When Mo$_2$RhAg$_5$ in Amm2, No. 38 is calculated with DFT (PBEsol), the atomic volume is 16 Å³/atom.
When Zr$_3$NiGa$_2$Al$_3$ in P$\bar{6}$2m, No. 189 is calculated with SevenNet-l3i5 (machine-learned potential), the atomic volume is 17 Å³/atom.
When Pb5ZnSe5Te in P3 is calculated with PET-OMat-S (machine-learned potential), the atomic volume is 36 Å³/atom.
We ran PET-MAD-S 1.6 (machine-learned potential) on Cs3RhCl6 in No. 148 and found that its atomic volume is 34 Å³/atom.
We ran PBEsol+D3(BJ) on SbSeO in I4/mmm and found that its atomic volume is 18 Å³/atom.
We ran PET-OMat-S (machine-learned potential) on Ta$_2$InSe$_2$S$_2$ in Cc, No. 9 (Cc order with 71% unlike pairs) and found that its atomic volume is 25 Å³/atom.
We ran DFT (r2SCAN) on Ta$_5$Co$_4$Mo in P4/mmm, No. 123 and found that its atomic volume is 15 Å³/atom.
We ran MACE-MPA-0 (machine-learned potential) on Cu$_2$CoCl$_4$ in I$\bar{4}$2m, No. 121 and found that its atomic volume is 22 Å³/atom.
When Sc$_4$FeZn$_3$ in P4/mmm, No. 123 is calculated with MS1, the atomic volume is 18 Å³/atom.
When Zr3S2Se2Te2 in P-3m1 is calculated with r²SCAN+D3(BJ), the atomic volume is 26 Å³/atom.
When Fe7Ge in I4/mmm is calculated with DFT (r2SCAN), the atomic volume is 12 Å³/atom.
We ran hybrid DFT (HSE06) on HfAu$_4$Hg in C2/m, No. 12 and found that its atomic volume is 19 Å³/atom.
When C$_8$H$_6$N$_2$O$_2$Se$_4$ in P$\bar{1}$, No. 2 (+0.8% biaxial strain in the (100) plane) is calculated with r²SCAN+D3(BJ), the atomic volume is 13 Å³/atom.
When ordered PbMgS$_{0.5}$Se$_{1.5}$ in P3m1, No. 156 is calculated with hybrid DFT (HSE06), the atomic volume is 31 Å³/atom.
When Y4Zn3In in R-3m (+1% biaxial strain in the (11-20) plane) is calculated with SevenNet-l3i5 (machine-learned potential), the atomic volume is 24 Å³/atom.
We ran hybrid DFT (HSE06) on Ag$_2$HfWO$_6$ in R3, No. 146 and found that its atomic volume is 14 Å³/atom.